optB88-vdW run on C2HfW (R-3m, No. 166) finished: electronic DOS in a window of about ±0.2 eV centered on the Fermi energy = 0.284 states/eV per atom, average Fermi velocity = 5.994 10⁵ m/s
r²SCAN run on Nb3Ga (Pm-3n), on the lattice of V3Ga finished: electronic DOS in a window of about ±0.2 eV centered on the Fermi energy = 0.925 states/eV per atom
GGA-PBEsol run on CdZrNi2In (Cmmm) finished: electronic DOS in a window of about ±0.2 eV centered on the Fermi energy = 0.600 states/eV per atom
DFT-LDA run on C2PbSi (P-3m1, No. 164) finished: electronic DOS in a window of about ±0.2 eV centered on the Fermi energy = 0.444 states/eV per atom
GGA-PBE run on Fe3GaGeMn3 (P4mm, No. 99), +2.25% biaxial strain in the (001) plane finished: electronic DOS in a window of about ±0.2 eV centered on the Fermi energy = 0.791 states/eV per atom, spin polarization near the Fermi level = 24.32 %, largest local magnetic moment (spin contribution) = 2.123 μB, E_strain = 5.077 meV/atom, average in-plane stress (tensile positive) = 2.484 GPa
BLYP run on BiLaO6RuSc (R3, No. 146) finished: electronic DOS in a window of about ±0.2 eV centered on the Fermi energy = 0.426 states/eV per atom, spin polarization near the Fermi level = -95.87 %, largest local magnetic moment (spin contribution) = 0.687 μB
PW91 run on ordered Ba0.5Ca0.5Sb2 (Pm, No. 6), -1% biaxial strain in the (100) plane finished: electronic DOS in a window of about ±0.2 eV centered on the Fermi energy = 0.250 states/eV per atom
TPSS run on B6La (Pm-3m, No. 221) finished: electronic DOS in a window of about ±0.2 eV centered on the Fermi energy = 0.125 states/eV per atom